| formula | symmetry | case | theory | remark | result |
|---|---|---|---|---|---|
| polar orthorhombic (Pca21) ZrO2 with Ti on 9.38% of the cation sites | - | stress-free, one quasi-random Zr29Ti3O64 cell, single domain, axis 1 the long one and 3 along the polarization as counted from fluorite | DFT-PBEsol | not checked against measurements | elastic stiffness coefficient c44 (Voigt notation) 73 GPa; elastic stiffness coefficient c55 (Voigt notation) 66 GPa; elastic stiffness coefficient c66 (Voigt notation) 109 GPa |
| TiN(111) + 1 ML O (next-layer N sites) + 1/3 ML H (on O) | - | reaction OH* + BuSH → SBu* + H2O (BuSH = butanethiol), 0.93 nm² cell | r2SCAN+rVV10 | this method missed its lab check on barriers | ΔE‡ (from the adsorbed state) 2.95 eV; apparent barrier (transition state vs. separated reactants) 2.08 eV |
| GaHfNi₂ | Fm-3m, No. 225 | r2SCAN structure | LAK | - | product of bulk resistivity and electron mean free path, ρ₀λ, for constant mean free path 10.9 ×10⁻¹⁶ Ω m² |
| gas-phase reaction Co(CH₂CHCH₂)(CO)₃ + HCl → CoCl(CO)₃ + CH₃CHCH₂ | - | - | ωB97M-V//ωB97X-D3(BJ) | this method missed its lab check on activation energies | enthalpy barrier at 298 K with respect to the free reactants on the triplet potential energy surface 67.4 kJ/mol |
| a single Ni adatom on Ru(0001) | - | - | DFT-PBEsol | the same calculation in r2SCAN+rVV10 missed its lab check on barriers | ΔE_hop, easy direction 0.272 eV |
| the aqueous cleavage of the Ti-O bond of Ti(OH)3-OTi(OH)3 (a cluster model of TiO2) by two HF | - | 3 further explicit waters, etchant at 1 mol/L, its parts already together, a path on which the metal first binds the new group | PBE0-D3(BJ)/SMD//B3LYP-D4 | this method missed its lab check; includes the metal's uptake of water; the metal may hold too few waters; forms with a further bridge, which can be much lower, were left out | G_rel of intermediate 3 (bond intact, new non-H2O ligand on metal, zero at separated reactants, 25 °C) -61.2 kJ/mol; ΔG_TS4 relative to the sum of the isolated reactants (H transfer, T = 25 °C) -25.2 kJ/mol; Gibbs energy of the fourth intermediate relative to the separated reactants (with the bond whole and a new group other than water on the metal, 25 °C) -27.0 kJ/mol; ΔG of TS5 (Ti–O cleavage) vs. separated reactants at 25 °C -20.4 kJ/mol; G_rel of the product complex (25 °C, reference: infinitely separated reactants) -34.3 kJ/mol |
| Mn-substituted polar orthorhombic ZrO₂ with Mn on 9.38% of cation sites and 4.69% of the O sites vacant to compensate it | - | stress-free, one quasi-random Zr29Mn3O61 cell, single domain, axis 1 the long one and 3 along the polarization as counted from fluorite | DFT-r2SCAN | not checked against measurements; a more distorted form of the stress-free polar phase is lower | e33 -0.57 C/m²; e31 -0.52 C/m²; e32 -1.07 C/m²; e15 0.12 C/m²; e24 0.80 C/m² |
| La/F co-doped HfO₂ (antipolar o-phase, Pbca, 3.12% La on cation sites, 1.56% F on anion sites) | - | stress-free, one quasi-random Hf31LaO63F cell | r2SCAN+rVV10 | not checked against measurements | energy relative to the polar o-phase (Pca2_1) -18.8 meV per formula unit |
| alpha-GaN | - | Li substituting for Ga adjacent to Sn substituting for Ga, charge 0, C1 symmetry | PBEsol at r2SCAN's lattice | - | interatomic distance d_Li–N from the defect Li, averaged over 3 adjacent N atoms 2.004 Å |
| the gas-phase dissociative ionization e⁻ + VO(NH2)2 → VO(NH2)⁺ + NH2 + 2 e⁻ | - | - | B2GP-PLYP-D3(BJ)//ωB97X-D3(BJ) | not checked against measurements; spin-contaminated | 0 K thermochemical threshold energy 11.51 eV |
| bare Ti(0001) surface | - | surface Ti atom (bonded to 12 Ti; 2.2 Å below the surface's top heavy atom; one of 16 alike) | RPBE ΔSCF on r2SCAN+rVV10 geometries | its lab check passed, but had no case like this | Fermi-referenced Ti 2p3/2 XPS binding energy calibrated to a single measured peak 453.69 eV; Ti 2p3/2 BE shift from the substrate signal -0.05 eV |
| gas-phase dissociation SnCl(OMe)⁺ → Sn(OMe) + Cl⁺ | - | - | ωB97M-V//ωB97X-D3(BJ) | not checked against measurements | ΔE_diss(0 K) 7.88 eV |